DD-RSH-CAM run on MgO (magnesium oxide), vanadium at the magnesium position (remark: this method missed its lab check) finished: upper limit of the stable charge-state range = 3 e, lowest charge state that is stable = 0.00 e